Relaxed structures from a DFT study of In on Si's site at the Si core of the basal 90° Shockley partial in SiC (P63mc)

They can include metastable forms and reference structures, such as a clean host or a free molecule. Learned potentials proposed many of the starting structures, and made any amorphous part.

The defect in the dipole's cell (C448InSi447, charge +3), relaxed in r2SCAN:
896
Lattice="19.5527 -20.1928 -1.5565 17.7566 20.1928 1.5522 0 0 12.3107" pbc="T T T"
Si 8.973 -2.383 -0.184
C 8.888 -5.498 -0.064
C 17.571 -17.965 -0.007
Si 19.372 -17.339 -0.004
C 19.45 -15.449 -0.008
Si 15.943 -14.785 -0.007
Si 21.244 -14.825 -0.009
C 15.968 -12.901 -0.01
C 21.28 -12.923 -0.012
Si 14.208 -12.263 -0.012
Si 19.512 -12.287 -0.01
Si 24.851 -12.319 -0.019
C 14.204 -10.395 -0.014
C 19.519 -10.396 -0.011
C 24.863 -10.406 -0.014
Si 12.43 -9.777 -0.017
Si 17.742 -9.763 -0.011
Si 23.081 -9.766 -0.011
Si 28.432 -9.778 -0.016
C 12.412 -7.908 -0.021
C 17.72 -7.871 -0.01
C 23.073 -7.853 -0.008
C 28.441 -7.845 -0.011
Si 8.881 -7.343 -0.037
Si 14.171 -7.275 -0.013
Si 19.488 -7.244 -0.009
Si 24.853 -7.22 -0.007
Si 30.234 -7.229 -0.013
C 14.131 -5.4 -0.009
C 19.437 -5.352 -0.007
C 24.826 -5.304 -0.001
C 30.26 -5.306 -0.012
Si 10.643 -4.881 -0.019
Si 5.406 -4.808 -0.021
Si 15.874 -4.745 -0.005
Si 21.199 -4.715 -0.007
Si 26.614 -4.662 0.033
Si 32.083 -4.711 -0.005
C 10.652 -3.052 -0.008
C 5.486 -2.923 -0.017
C 15.777 -2.854 0.003
C 21.089 -2.815 -0.01
C 32.162 -2.797 -0.004
Si 13.988 -2.251 0.004
Si 3.786 -2.237 0.013
Si 19.264 -2.201 -0.004
Si 30.381 -2.164 -0.006
Si 24.653 -2.144 0.022
C 13.79 -0.364 0.029
C 19.06 -0.314 0
C 24.258 -0.271 -0.019
C 30.672 -0.254 -0.005
C 35.985 -0.303 0.005
C 26.565 -2.735 0.09
C 4.049 -0.345 0.075
Si 5.931 0.243 0.126
Si 11.992 0.23 0.073
Si 27.191 0.558 0.403
Si 9.405 0.205 1.203
C 8.069 -3.023 1.363
Si 25.074 0.544 1.438
C 8.968 2.095 1.414
C 20.226 -17.98 1.538
C 22.116 -15.468 1.532
C 16.804 -15.43 1.53
Si 23.919 -14.855 1.524
Si 18.587 -14.804 1.53
C 13.324 -12.874 1.527
C 18.621 -12.911 1.528
C 23.951 -12.944 1.522
Si 16.859 -12.274 1.527
Si 22.177 -12.3 1.527
C 11.549 -10.399 1.522
C 16.859 -10.394 1.527
C 22.188 -10.399 1.528
C 27.538 -10.418 1.523
Si 9.772 -9.791 1.518
Si 15.085 -9.767 1.525
Si 20.407 -9.765 1.529
Si 25.758 -9.77 1.526
C 9.764 -7.933 1.509
C 15.063 -7.887 1.525
C 20.389 -7.864 1.53
C 25.76 -7.845 1.53
Si 11.529 -7.315 1.524
Si 16.824 -7.253 1.529
Si 22.163 -7.236 1.531
Si 27.549 -7.217 1.534
C 6.254 -5.451 1.516
C 11.509 -5.457 1.529
C 16.774 -5.368 1.533
C 22.116 -5.336 1.533
C 27.559 -5.295 1.543
Si 8.027 -4.871 1.457
Si 13.241 -4.781 1.53
Si 18.526 -4.727 1.533
Si 23.886 -4.695 1.534
Si 29.382 -4.686 1.539
C 2.882 -2.869 1.544
C 13.169 -2.892 1.543
C 18.418 -2.832 1.538
C 23.773 -2.793 1.535
C 29.452 -2.776 1.547
Si 6.37 -2.356 1.528
Si 11.395 -2.307 1.527
Si 16.611 -2.215 1.544
Si 21.934 -2.183 1.534
Si 33.113 -2.189 1.543
C 21.692 -0.296 1.53
C 33.339 -0.286 1.543
Si 19.89 0.33 1.54
Si 35.163 0.34 1.546
C 19.729 2.221 1.54
C 24.911 2.395 1.547
Si 5.181 2.794 1.547
Si 10.754 2.755 1.516
Si 16.155 2.822 1.547
Si 21.463 2.873 1.536
C 5.246 4.694 1.537
C 10.688 4.657 1.532
C 16.071 4.712 1.542
C 21.397 4.752 1.539
C 31.92 4.785 1.544
Si 7.055 5.302 1.51
Si 12.47 5.312 1.54
Si 17.837 5.357 1.541
Si 23.14 5.418 1.54
Si 28.424 5.479 1.542
C 7.075 7.224 1.527
C 12.444 7.223 1.541
C 17.8 7.251 1.542
C 23.118 7.29 1.539
C 28.425 7.333 1.538
Si 10.654 7.845 1.539
Si 16.012 7.869 1.543
Si 21.338 7.896 1.54
Si 26.649 7.937 1.539
C 10.658 9.765 1.543
C 16.006 9.764 1.544
C 21.327 9.769 1.54
C 26.644 9.789 1.533
Si 14.228 10.397 1.545
Si 19.555 10.4 1.543
Si 24.865 10.395 1.536
C 14.248 12.308 1.549
C 19.569 12.289 1.545
C 24.864 12.258 1.533
Si 16.039 12.926 1.549
Si 21.345 12.903 1.542
C 21.385 14.784 1.544
Si 27.658 -2.138 1.586
C 11.156 -0.419 1.594
C 1.334 -0.317 1.556
C 16.401 -0.33 1.562
Si 3.149 0.303 1.571
Si 14.572 0.286 1.586
Si 29.946 0.408 1.561
C 3.348 2.193 1.554
C 14.387 2.178 1.551
C 30.09 2.29 1.554
Si 31.867 2.91 1.552
Si 26.649 3.025 1.566
C 26.663 4.865 1.559
C 16.09 14.825 1.552
Si 17.889 15.449 1.552
C 17.993 17.348 1.559
Si 16.247 17.991 1.559
C 28.201 -0.26 1.706
C 6.741 -0.521 1.761
C 8.274 -0.524 2.473
Si 8.806 -2.354 2.906
Si 8.881 -7.33 3.043
C 8.877 -5.473 3.019
Si 10.616 -4.824 3.049
C 26.563 -2.72 3.042
Si 24.669 -2.134 3.039
C 24.368 -0.242 3.004
Si 22.538 0.363 3.043
Si 7.941 2.716 2.973
C 7.953 4.638 3.027
C 17.571 -17.963 3.072
Si 19.369 -17.338 3.074
C 19.449 -15.448 3.07
Si 15.956 -14.769 3.068
Si 21.242 -14.823 3.069
C 15.977 -12.891 3.067
C 21.279 -12.923 3.066
Si 14.212 -12.261 3.066
Si 19.512 -12.287 3.068
Si 24.853 -12.321 3.059
C 14.207 -10.395 3.064
C 19.518 -10.396 3.068
C 24.864 -10.408 3.064
Si 12.433 -9.782 3.061
Si 17.742 -9.763 3.067
Si 23.082 -9.766 3.067
Si 28.433 -9.779 3.064
C 12.418 -7.918 3.058
C 17.719 -7.872 3.068
C 23.073 -7.853 3.069
C 28.443 -7.848 3.072
Si 14.173 -7.276 3.062
Si 19.487 -7.244 3.069
Si 24.854 -7.22 3.068
Si 30.234 -7.226 3.078
C 14.134 -5.401 3.065
C 19.435 -5.352 3.072
C 24.827 -5.303 3.068
C 30.26 -5.299 3.09
Si 5.406 -4.814 3.066
Si 15.874 -4.743 3.072
Si 21.197 -4.715 3.072
Si 26.615 -4.659 3.06
Si 32.084 -4.707 3.081
C 5.491 -2.937 3.075
C 10.574 -2.932 3.057
C 15.774 -2.851 3.08
C 21.086 -2.816 3.076
C 32.167 -2.797 3.09
Si 3.78 -2.247 3.084
Si 13.979 -2.245 3.087
Si 19.264 -2.201 3.078
Si 30.397 -2.128 3.092
C 13.704 -0.364 3.142
C 3.964 -0.349 3.115
C 19.066 -0.315 3.082
C 35.996 -0.303 3.088
C 30.756 -0.234 3.086
Si 5.762 0.24 3.15
Si 0.505 0.322 3.101
Si 17.252 0.313 3.091
Si 32.547 0.375 3.094
C 6.065 2.13 3.07
C 11.665 2.12 3.088
C 17.077 2.205 3.084
C 22.353 2.249 3.077
C 32.708 2.26 3.083
C 27.533 2.38 3.105
Si 2.487 2.83 3.096
Si 13.454 2.782 3.091
Si 18.825 2.846 3.079
Si 34.492 2.878 3.083
Si 24.056 2.951 3.082
Si 29.292 3.016 3.081
C 13.379 4.679 3.081
C 18.744 4.73 3.08
C 24.029 4.812 3.089
C 29.299 4.857 3.076
Si 9.758 5.273 3.066
Si 15.157 5.334 3.082
Si 20.497 5.38 3.078
Si 25.773 5.475 3.084
Si 31.074 5.452 3.081
C 9.757 7.202 3.076
C 15.124 7.237 3.082
C 20.464 7.265 3.079
C 25.767 7.329 3.079
Si 7.977 7.852 3.07
Si 13.333 7.855 3.082
Si 18.681 7.881 3.08
Si 23.989 7.919 3.078
Si 29.312 7.939 3.076
C 13.332 9.763 3.084
C 18.671 9.767 3.081
C 23.981 9.778 3.076
Si 11.553 10.406 3.083
Si 16.897 10.398 3.083
Si 22.207 10.399 3.079
C 11.568 12.334 3.088
C 16.916 12.298 3.086
C 22.214 12.275 3.08
Si 13.366 12.94 3.089
Si 18.698 12.919 3.085
Si 23.988 12.876 3.072
C 13.408 14.847 3.093
C 18.749 14.809 3.089
Si 20.536 15.429 3.086
Si 15.221 15.461 3.093
C 15.319 17.365 3.098
Si 18.907 17.979 3.099
Si 11.821 0.221 3.189
Si 27.769 0.569 3.293
Si 8.338 0.214 4.295
C 8.055 -3.003 4.497
C 8.795 2.081 4.504
C 20.221 -17.979 4.614
Si 22.036 -17.36 4.615
C 22.114 -15.466 4.607
C 16.803 -15.43 4.608
Si 23.918 -14.854 4.599
Si 18.587 -14.805 4.609
C 13.325 -12.873 4.606
C 18.621 -12.911 4.607
C 23.95 -12.943 4.598
Si 16.859 -12.273 4.607
Si 22.177 -12.3 4.604
C 11.549 -10.399 4.6
C 16.859 -10.393 4.607
C 22.188 -10.399 4.606
C 27.537 -10.419 4.6
Si 9.772 -9.794 4.594
Si 15.085 -9.765 4.604
Si 20.408 -9.764 4.606
Si 25.758 -9.769 4.603
C 9.765 -7.936 4.582
C 15.062 -7.885 4.604
C 20.391 -7.862 4.608
C 25.758 -7.842 4.607
Si 11.528 -7.313 4.588
Si 16.823 -7.253 4.607
Si 22.167 -7.233 4.608
Si 27.543 -7.207 4.607
C 6.254 -5.457 4.598
C 11.507 -5.452 4.582
C 16.773 -5.368 4.61
C 22.125 -5.329 4.609
C 27.533 -5.267 4.612
Si 8.018 -4.862 4.556
Si 13.247 -4.792 4.604
Si 18.525 -4.727 4.612
Si 23.9 -4.687 4.606
Si 29.334 -4.633 4.612
C 2.884 -2.863 4.625
C 13.183 -2.914 4.614
C 18.416 -2.833 4.616
C 23.816 -2.77 4.604
C 29.324 -2.633 4.614
Si 11.414 -2.361 4.627
Si 6.373 -2.296 4.611
Si 16.611 -2.216 4.619
Si 21.954 -2.186 4.608
Si 33.128 -2.181 4.619
Si 27.37 -2.122 4.614
C 16.414 -0.33 4.627
C 21.735 -0.296 4.6
C 26.807 -0.278 4.583
C 33.36 -0.283 4.624
Si 14.597 0.288 4.643
Si 19.899 0.332 4.615
Si 35.164 0.34 4.626
Si 25.092 0.409 4.564
Si 29.98 0.571 4.589
C 3.361 2.188 4.639
C 14.403 2.18 4.625
C 19.729 2.22 4.62
C 24.964 2.297 4.605
C 30.152 2.411 4.615
Si 10.684 2.682 4.6
Si 5.201 2.78 4.631
Si 16.163 2.826 4.622
Si 21.46 2.874 4.611
Si 26.66 3.022 4.612
Si 31.908 2.957 4.617
C 10.655 4.617 4.611
C 5.253 4.684 4.618
C 16.075 4.714 4.62
C 21.397 4.753 4.618
C 31.942 4.82 4.619
C 26.661 4.86 4.617
Si 7.063 5.288 4.589
Si 12.452 5.292 4.617
Si 17.839 5.359 4.619
Si 23.135 5.427 4.617
Si 28.426 5.479 4.616
C 7.078 7.216 4.605
C 12.436 7.212 4.619
C 17.801 7.252 4.62
C 23.115 7.295 4.619
C 28.425 7.333 4.616
Si 10.652 7.845 4.616
Si 16.013 7.869 4.62
Si 21.336 7.898 4.618
Si 26.649 7.939 4.614
C 10.658 9.764 4.62
C 16.007 9.765 4.622
C 21.326 9.771 4.618
C 26.643 9.789 4.61
Si 14.229 10.398 4.622
Si 19.554 10.4 4.621
Si 24.865 10.398 4.613
C 14.25 12.308 4.626
C 19.568 12.289 4.623
C 24.865 12.263 4.61
Si 16.04 12.927 4.626
Si 21.343 12.903 4.62
C 16.091 14.824 4.63
C 21.384 14.782 4.623
Si 17.89 15.449 4.63
C 17.997 17.349 4.637
Si 16.252 17.991 4.638
C 6.59 -0.402 4.691
C 1.347 -0.317 4.651
Si 3.176 0.298 4.673
C 11.026 -0.532 4.837
C 9.483 -0.552 5.514
Si 27.685 0.582 5.912
Si 8.973 -2.382 5.971
C 19.449 -15.449 6.149
Si 15.943 -14.784 6.144
Si 21.243 -14.825 6.147
C 15.969 -12.9 6.144
C 21.28 -12.923 6.145
Si 14.211 -12.257 6.143
Si 19.512 -12.287 6.145
Si 24.851 -12.319 6.137
C 14.205 -10.391 6.142
C 19.519 -10.396 6.146
C 24.863 -10.405 6.142
Si 12.43 -9.777 6.139
Si 17.742 -9.763 6.145
Si 23.081 -9.766 6.144
Si 28.432 -9.777 6.14
C 12.411 -7.908 6.135
C 17.72 -7.871 6.146
C 23.072 -7.853 6.146
C 28.44 -7.842 6.145
Si 8.881 -7.344 6.118
Si 14.171 -7.275 6.143
Si 19.488 -7.243 6.147
Si 24.852 -7.221 6.146
Si 30.233 -7.224 6.14
C 8.888 -5.498 6.092
C 14.13 -5.401 6.147
C 19.438 -5.351 6.149
C 24.824 -5.305 6.15
C 30.257 -5.296 6.138
Si 10.643 -4.881 6.136
Si 5.406 -4.808 6.135
Si 21.2 -4.714 6.148
Si 32.08 -4.704 6.147
C 10.652 -3.052 6.147
C 5.486 -2.923 6.138
C 21.094 -2.813 6.149
C 32.157 -2.792 6.144
Si 30.381 -2.131 6.139
C 24.366 -0.263 6.144
C 30.713 -0.229 6.127
Si 22.502 0.37 6.145
Si 32.53 0.379 6.142
C 11.691 2.121 6.143
C 27.536 2.388 6.128
Si 7.953 2.72 6.092
Si 24.074 2.945 6.121
Si 29.294 3.02 6.144
C 7.956 4.641 6.127
Si 9.759 5.277 6.146
Si 25.778 5.478 6.149
Si 7.976 7.852 6.147
C 17.566 -17.964 6.152
Si 19.37 -17.339 6.153
Si 15.874 -4.745 6.15
Si 26.61 -4.667 6.161
C 15.776 -2.855 6.158
C 26.55 -2.737 6.182
Si 13.988 -2.251 6.16
Si 3.786 -2.237 6.169
Si 19.266 -2.202 6.154
Si 24.67 -2.165 6.165
C 13.788 -0.365 6.184
C 4.048 -0.345 6.231
C 19.07 -0.314 6.159
C 35.987 -0.303 6.169
Si 11.991 0.23 6.228
Si 0.492 0.324 6.179
Si 17.243 0.313 6.169
C 6.096 2.139 6.186
C 17.075 2.204 6.165
C 22.365 2.251 6.152
C 32.7 2.262 6.159
Si 13.466 2.794 6.154
Si 18.825 2.845 6.16
Si 34.489 2.878 6.162
C 13.384 4.686 6.157
C 18.745 4.729 6.159
C 24.037 4.801 6.151
C 29.299 4.86 6.158
Si 15.16 5.338 6.157
Si 20.498 5.379 6.157
Si 31.075 5.455 6.156
C 9.758 7.205 6.153
C 15.125 7.239 6.158
C 20.465 7.264 6.158
C 25.768 7.33 6.151
Si 13.334 7.854 6.157
Si 18.681 7.881 6.159
Si 23.99 7.919 6.155
Si 29.312 7.939 6.155
C 13.334 9.762 6.16
C 18.672 9.766 6.16
C 23.981 9.779 6.153
Si 11.555 10.402 6.16
Si 16.897 10.398 6.161
Si 22.207 10.398 6.156
C 11.573 12.325 6.165
C 16.916 12.298 6.165
C 22.214 12.274 6.158
Si 13.368 12.939 6.166
Si 18.698 12.919 6.163
Si 23.988 12.873 6.152
C 13.413 14.845 6.171
C 18.749 14.81 6.168
Si 20.537 15.432 6.166
Si 15.224 15.46 6.17
C 15.327 17.363 6.176
Si 18.908 17.979 6.181
Si 5.931 0.243 6.281
C 28.084 -0.325 7.402
Si 9.405 0.205 7.358
C 8.069 -3.024 7.518
Si 8.027 -4.871 7.612
Si 27.639 -2.159 7.635
Si 29.904 0.428 7.632
C 8.968 2.095 7.57
C 20.224 -17.981 7.694
C 22.115 -15.468 7.687
C 16.796 -15.431 7.686
Si 23.919 -14.855 7.679
Si 18.584 -14.805 7.686
C 13.329 -12.869 7.682
C 18.619 -12.912 7.684
C 23.95 -12.944 7.678
Si 16.856 -12.276 7.683
Si 22.177 -12.3 7.683
C 11.549 -10.4 7.678
C 16.858 -10.396 7.683
C 22.189 -10.398 7.684
C 27.538 -10.417 7.678
Si 9.772 -9.794 7.674
Si 15.085 -9.767 7.682
Si 20.407 -9.765 7.685
Si 25.758 -9.769 7.681
C 9.764 -7.935 7.664
C 15.063 -7.888 7.681
C 20.391 -7.863 7.686
C 25.759 -7.842 7.685
Si 11.528 -7.315 7.68
Si 16.824 -7.253 7.685
Si 22.165 -7.235 7.686
Si 27.546 -7.21 7.688
C 6.254 -5.451 7.671
C 11.508 -5.458 7.684
C 16.774 -5.369 7.688
C 22.121 -5.334 7.688
C 27.552 -5.279 7.692
Si 13.241 -4.782 7.685
Si 18.526 -4.727 7.689
Si 23.892 -4.696 7.689
Si 29.379 -4.685 7.691
C 2.882 -2.869 7.7
C 13.168 -2.893 7.698
C 18.417 -2.833 7.692
C 23.792 -2.787 7.691
C 29.44 -2.776 7.69
Si 6.37 -2.356 7.683
Si 11.395 -2.307 7.682
Si 16.61 -2.216 7.699
Si 21.945 -2.19 7.692
Si 33.101 -2.187 7.695
C 11.156 -0.419 7.749
C 1.335 -0.317 7.714
C 16.399 -0.33 7.716
C 21.726 -0.295 7.693
C 33.316 -0.284 7.698
Si 3.15 0.302 7.728
Si 14.571 0.286 7.74
Si 19.894 0.332 7.698
Si 35.155 0.342 7.705
Si 24.875 0.546 7.662
C 3.348 2.193 7.71
C 14.387 2.178 7.707
C 19.738 2.221 7.698
C 24.956 2.344 7.686
C 30.069 2.304 7.688
Si 5.181 2.794 7.702
Si 10.753 2.755 7.672
Si 16.154 2.823 7.702
Si 21.47 2.878 7.694
Si 31.86 2.914 7.689
Si 26.691 3.028 7.688
C 5.246 4.694 7.693
C 10.688 4.657 7.687
C 16.071 4.712 7.698
C 21.403 4.752 7.696
C 31.918 4.789 7.696
C 26.659 4.867 7.676
Si 7.055 5.302 7.665
Si 12.469 5.312 7.695
Si 17.837 5.358 7.697
Si 23.147 5.411 7.697
Si 28.428 5.485 7.695
C 7.075 7.224 7.683
C 12.444 7.223 7.697
C 17.799 7.251 7.697
C 23.122 7.284 7.695
C 28.426 7.337 7.694
Si 10.654 7.845 7.694
Si 16.012 7.869 7.698
Si 21.34 7.893 7.696
Si 26.649 7.934 7.692
C 10.657 9.766 7.698
C 16.006 9.764 7.7
C 21.329 9.767 7.696
C 26.643 9.787 7.688
Si 14.228 10.397 7.701
Si 19.556 10.399 7.698
Si 24.865 10.395 7.691
C 14.249 12.308 7.705
C 19.57 12.288 7.701
C 24.864 12.257 7.689
Si 16.039 12.927 7.705
Si 21.345 12.903 7.698
C 16.09 14.825 7.709
C 21.386 14.783 7.7
Si 17.889 15.449 7.708
C 17.994 17.348 7.717
Si 16.248 17.991 7.716
C 6.742 -0.521 7.916
C 8.274 -0.525 8.628
Si 8.806 -2.354 9.062
Si 7.942 2.716 9.128
C 17.561 -17.964 9.225
Si 19.367 -17.339 9.229
C 19.446 -15.449 9.225
Si 15.949 -14.779 9.226
Si 21.241 -14.824 9.224
C 15.971 -12.899 9.224
C 21.278 -12.923 9.221
Si 14.21 -12.263 9.224
Si 19.51 -12.287 9.223
Si 24.853 -12.321 9.214
C 14.206 -10.397 9.222
C 19.518 -10.396 9.223
C 24.865 -10.406 9.22
Si 12.432 -9.782 9.217
Si 17.741 -9.764 9.223
Si 23.083 -9.765 9.222
Si 28.431 -9.776 9.219
C 12.418 -7.919 9.213
C 17.719 -7.872 9.223
C 23.076 -7.849 9.224
C 28.439 -7.842 9.227
Si 8.881 -7.331 9.198
Si 14.173 -7.276 9.218
Si 19.488 -7.244 9.225
Si 24.859 -7.215 9.224
Si 30.233 -7.227 9.232
C 8.877 -5.474 9.175
C 14.133 -5.402 9.22
C 19.437 -5.352 9.227
C 24.836 -5.292 9.225
C 30.255 -5.303 9.244
Si 5.407 -4.814 9.221
Si 10.616 -4.825 9.205
Si 15.873 -4.744 9.227
Si 21.199 -4.717 9.227
Si 32.077 -4.708 9.234
Si 26.627 -4.64 9.222
C 5.491 -2.938 9.23
C 10.574 -2.932 9.212
C 15.773 -2.851 9.235
C 21.089 -2.817 9.228
C 32.146 -2.789 9.242
C 26.598 -2.669 9.206
Si 3.781 -2.247 9.239
Si 13.979 -2.245 9.242
Si 19.264 -2.203 9.232
Si 24.697 -2.165 9.209
Si 30.356 -2.168 9.248
C 19.061 -0.315 9.231
C 24.447 -0.261 9.22
C 35.99 -0.303 9.243
C 30.6 -0.248 9.226
Si 17.248 0.313 9.242
Si 22.513 0.376 9.235
Si 32.536 0.389 9.231
C 6.065 2.13 9.225
C 11.664 2.12 9.243
C 17.078 2.205 9.238
C 22.373 2.251 9.234
C 32.68 2.263 9.238
C 27.522 2.572 9.243
Si 13.454 2.782 9.246
Si 18.826 2.847 9.235
Si 34.485 2.88 9.238
Si 29.273 3.035 9.217
C 7.953 4.638 9.183
C 13.379 4.68 9.236
C 18.746 4.731 9.234
C 24.045 4.792 9.24
C 29.315 4.872 9.234
Si 9.758 5.273 9.221
Si 15.156 5.334 9.238
Si 20.499 5.38 9.234
Si 25.789 5.459 9.24
Si 31.076 5.461 9.233
C 9.757 7.203 9.231
C 15.123 7.238 9.237
C 20.465 7.264 9.234
C 25.773 7.317 9.233
Si 7.976 7.852 9.225
Si 13.332 7.855 9.238
Si 18.681 7.881 9.235
Si 23.994 7.914 9.233
Si 29.313 7.937 9.235
C 13.332 9.764 9.239
C 18.672 9.766 9.237
C 23.983 9.775 9.231
Si 11.553 10.407 9.238
Si 16.897 10.398 9.239
Si 22.209 10.397 9.234
C 11.566 12.336 9.242
C 16.916 12.298 9.242
C 22.215 12.274 9.235
Si 13.365 12.942 9.243
Si 18.698 12.918 9.241
Si 23.988 12.876 9.228
C 18.749 14.809 9.245
C 13.404 14.852 9.247
Si 20.536 15.429 9.242
Si 15.218 15.463 9.247
C 13.703 -0.364 9.296
C 3.966 -0.35 9.27
Si 5.763 0.24 9.305
Si 11.82 0.221 9.344
Si 0.503 0.322 9.257
In 27.553 0.496 9.266
Si 2.487 2.83 9.252
Si 24.088 2.934 9.267
C 15.31 17.368 9.253
Si 18.907 17.979 9.255
Si 8.338 0.214 10.45
Si 9.772 -9.795 10.749
C 9.765 -7.937 10.736
Si 11.527 -7.313 10.743
C 11.507 -5.452 10.737
Si 8.019 -4.862 10.711
C 8.055 -3.003 10.652
C 8.795 2.081 10.66
Si 7.063 5.288 10.744
C 20.221 -17.979 10.767
Si 22.036 -17.36 10.769
C 22.114 -15.466 10.761
C 16.799 -15.432 10.764
Si 23.918 -14.854 10.754
Si 18.586 -14.805 10.765
C 13.321 -12.883 10.761
C 18.619 -12.913 10.763
C 23.95 -12.943 10.753
Si 16.857 -12.276 10.763
Si 22.177 -12.3 10.759
C 11.55 -10.401 10.756
C 16.858 -10.396 10.761
C 22.189 -10.398 10.76
C 27.537 -10.419 10.755
Si 15.085 -9.766 10.76
Si 20.408 -9.764 10.761
Si 25.758 -9.768 10.759
C 15.062 -7.886 10.759
C 20.392 -7.862 10.763
C 25.758 -7.841 10.763
Si 16.823 -7.253 10.762
Si 22.168 -7.232 10.764
Si 27.541 -7.203 10.766
C 6.255 -5.458 10.753
C 16.773 -5.368 10.765
C 22.127 -5.33 10.765
C 27.531 -5.26 10.777
Si 13.247 -4.792 10.759
Si 18.525 -4.728 10.766
Si 23.903 -4.689 10.766
Si 29.337 -4.647 10.776
C 2.884 -2.864 10.779
C 13.183 -2.914 10.77
C 18.415 -2.833 10.769
C 23.821 -2.776 10.761
C 29.333 -2.671 10.787
Si 11.414 -2.361 10.782
Si 6.374 -2.296 10.766
Si 16.61 -2.216 10.773
Si 21.952 -2.188 10.763
Si 33.114 -2.189 10.773
Si 27.406 -2.123 10.849
C 6.591 -0.402 10.846
C 1.349 -0.317 10.804
C 16.411 -0.33 10.78
C 21.706 -0.3 10.754
C 33.324 -0.283 10.77
Si 3.177 0.298 10.828
Si 14.596 0.288 10.797
Si 19.886 0.331 10.765
Si 35.156 0.341 10.776
Si 25.143 0.392 10.828
Si 30.174 0.557 10.789
C 3.362 2.187 10.794
C 14.402 2.181 10.779
C 19.73 2.221 10.771
C 24.98 2.282 10.789
C 30.085 2.356 10.778
Si 10.684 2.682 10.756
Si 5.201 2.78 10.786
Si 16.162 2.826 10.776
Si 21.463 2.875 10.776
Si 31.891 2.947 10.781
Si 26.674 3.021 10.81
C 10.655 4.617 10.767
C 5.253 4.684 10.773
C 16.075 4.714 10.774
C 21.4 4.753 10.771
C 31.923 4.804 10.777
C 26.66 4.865 10.799
Si 12.452 5.292 10.772
Si 17.839 5.359 10.774
Si 23.142 5.423 10.773
Si 28.428 5.471 10.781
C 7.078 7.216 10.76
C 12.436 7.212 10.774
C 17.801 7.252 10.774
C 23.119 7.292 10.77
C 28.428 7.328 10.775
Si 10.652 7.846 10.771
Si 16.013 7.869 10.775
Si 21.338 7.896 10.772
Si 26.651 7.929 10.773
C 10.657 9.766 10.775
C 16.007 9.765 10.777
C 21.327 9.769 10.773
C 26.643 9.783 10.765
Si 14.229 10.399 10.777
Si 19.555 10.399 10.776
Si 24.866 10.395 10.768
C 14.249 12.309 10.78
C 19.569 12.288 10.779
C 24.866 12.261 10.765
Si 16.039 12.927 10.781
Si 21.344 12.902 10.775
C 16.09 14.826 10.784
C 21.385 14.782 10.778
Si 17.889 15.45 10.785
C 17.993 17.35 10.792
Si 16.247 17.991 10.792
C 11.026 -0.532 10.993
C 26.959 -0.312 11.089
C 9.483 -0.552 11.669
Si 7.953 2.72 12.247
Si 0.492 0.324 12.329
Si 17.239 0.313 12.323
Si 22.497 0.355 12.3
Si 32.55 0.379 12.32
C 6.096 2.139 12.341
C 11.692 2.121 12.299
C 17.073 2.204 12.318
C 22.356 2.247 12.305
C 32.69 2.259 12.316
Si 13.466 2.794 12.31
Si 18.824 2.845 12.314
Si 24.064 2.948 12.309
Si 34.488 2.878 12.32
C 7.957 4.642 12.282
C 13.384 4.687 12.312
C 18.744 4.73 12.312
C 24.032 4.809 12.305
C 29.292 4.826 12.32
Si 9.759 5.277 12.301
Si 15.16 5.337 12.312
Si 20.498 5.38 12.312
Si 31.062 5.44 12.32
Si 25.776 5.473 12.324
C 9.758 7.205 12.308
C 15.125 7.239 12.313
C 20.465 7.264 12.311
C 25.768 7.328 12.316
Si 7.977 7.852 12.302
Si 13.334 7.854 12.312
Si 18.681 7.881 12.313
Si 23.99 7.918 12.311
Si 29.312 7.937 12.312
C 13.334 9.761 12.314
C 18.671 9.766 12.315
C 23.981 9.778 12.308
Si 11.555 10.402 12.315
Si 16.897 10.398 12.316
Si 22.208 10.398 12.312
C 11.573 12.323 12.32
C 16.916 12.298 12.319
C 22.215 12.274 12.313
Si 13.367 12.939 12.32
Si 18.698 12.919 12.318
Si 23.989 12.873 12.307
C 13.411 14.847 12.324
C 18.748 14.811 12.322
Si 20.537 15.432 12.32
Si 15.222 15.461 12.325
C 15.318 17.366 12.329
Si 18.908 17.979 12.335
C 27.509 2.367 12.364
Si 29.25 2.969 12.351
